At the r2SCAN meta-GGA level, ZnAl (#166) shows a formation energy of 0.02 eV per atom.
According to r2SCAN meta-GGA, ordered Mg0.8Zn0.2O (#65) has a formation energy of -2.71 eV per atom.
According to r2SCANh, Ca6MgCu5PbP5 (#189) has a net magnetic moment of 0.00 μB per atom.
At the r2SCAN meta-GGA level, ZrSnO4 (#13) shows a density of 6.21 g/cm³, an energy above competing phases of 40 meV/atom and a cohesive energy of 6.15 eV/atom.
According to r2SCAN meta-GGA, the (001) facet of HfTiWGa4 (#119) has a work function of 3.75 eV.
At the r2SCAN meta-GGA level, the (001) facet of NaPd3Ge2 (#74) shows a surface energy of 1.12 J/m².
According to r2SCAN meta-GGA, Li2CaTiO4 (#121) has a volume of 11.1 Å³ per atom.
According to r2SCAN+D4, the (411) facet of AlTe3 (#72) (remark: perhaps lowered by a distortion) has a surface energy of 0.10 J/m².
At the r2SCAN meta-GGA level, the (210) facet of YInAl2O6 (#31) shows a surface energy of 1.67 J/m².
At the r2SCAN meta-GGA level, the (0001) facet of Zr10C5As6 (#166) shows a work function of 4.75 eV.
According to HSE06 hybrid DFT, LiNbO3-type MnTiO3 has a theoretical least direct gap of 3.47 eV, a density of 4.70 g/cm³ and an energy above competing phases of 39 meV/atom. In the lab, MnTiO3 (R3c) shows a density of 4.68 g/cm³ (LiNbO3 structure (MnTiO3-II)).
At the r2SCAN meta-GGA level, Al10C3N6 (#160) shows a volume of 10.8 Å³ per atom.
According to HSE06 hybrid DFT, Mg7Zn2As2Te6 (P-3m1) has a theoretical band gap of 1.29 eV.
At the r2SCANh level, UZr23CO23N16 (#6) shows a formation energy of -2.83 eV per atom.
According to r2SCAN meta-GGA, MnCo2Ga3 (#164) has a net magnetic moment of 0.83 μB per atom.
According to r2SCAN+U, Rb2FeO4 (Pnma) (remark: the magnetic order is undecided) has a largest atomic moment of 1.43 μB, a magnetisation of 0.00 T and a lead of parallel spins over the best other order of 0.0 meV per magnetic atom.
At the r2SCAN meta-GGA level, the H_{i} defect in NiZnAs (#215) shows a binding energy of one added H atom of -1.07 eV, a volume that one added H atom takes up of 6.5 Å³ and a change of the cell's net moment with one H atom added of 0.00 μB.
At the PET-MAD corrected by r2SCAN+rVV10, by classical dynamics level, ordered CuGaTe1.5S0.5 (#5) (remark: an upper limit) shows a log tracer diffusion coefficient of Cu (or its upper limit) at 600 K in the perfect crystal of -8.30 log₁₀ of cm²/s and a log10 of Cu's ionic conductivity (or its upper limit) at 600 K in the perfect crystal, in dynamics under a potential corrected by DFT of -3.81 S/cm.
At the r2SCAN meta-GGA level, Li2Sc2Zr5N8 (#156) shows a volume of 11.3 Å³ per atom.
At the r2SCAN meta-GGA level, PbCeSi2O8 (I-4m2) shows a volume of 12.3 Å³ per atom.
According to r2SCAN+rVV10, ThSb3N (#11) has a shear modulus of 29 GPa and a Young's modulus of 73 GPa.
At the r2SCAN meta-GGA level, the (211) facet of TaB (#62) shows a work function of 3.95 eV. Experiment gives TaB (Cmcm) a work function of 2.89 eV.
At the r2SCAN meta-GGA level, Ca7Pb2Ge7F48 (R3) shows an electronic permittivity by r2SCAN of 2.06.
According to r2SCAN+rVV10, the (0001) facet of CaBi2O6 (#162) has a semilocal ionisation energy of 6.41 eV and a semilocal electron affinity of 4.81 eV.
At the r2SCAN+rVV10 level, CuNbF8 (#14) shows a net magnetic moment of 0.00 μB per atom.
At the the RPA on the rivals' mixture (on r2SCAN's orbitals) level, ThRuAlH2 (#194) shows an energy above the rivals' mixture by the RPA of 55 meV per atom.
According to r2SCAN+rVV10, GeS2 (R-3m) has a density of 3.10 g/cm³, an energy above competing phases of 167 meV/atom and a cohesive energy of 3.64 eV/atom. Measurements on GeS2 (phase not stated) find a density of 3.01 g/cm³ and a cohesive energy of 3.63 eV per atom (heats of formation).
At the r2SCAN meta-GGA level, RaHfS3 (#140) shows an electronic permittivity by r2SCAN of 7.77.
At the G0W0@r2SCAN (with r2SCAN's spin-orbit coupling added) level, Zr2VW2ReO16 (#1) shows a theoretical least direct gap by G0W0 with spin-orbit coupling of 4.06 eV and a theoretical excess of the least direct gap over the band gap by G0W0 with spin-orbit coupling of 0.03 eV.
At the HSE06 hybrid DFT level, Li2Mg2GeTe (#166) shows a theoretical least direct gap of 1.77 eV and a theoretical band gap with spin-orbit coupling of 0.98 eV.
At the r2SCAN+rVV10 level, Cd16Te (#143) (treated as non-magnetic) shows a volume of 23.8 Å³ per atom.
At the r2SCAN meta-GGA level, Ga2AlSe3 (#165) shows a net magnetic moment of 0.00 μB per atom.